Q: What does r²SCAN+U give for PtCu₂Er₂Ba₃O₁₀ (C2/m, No. 12)?
A: The volume is 14 Å³ per atom.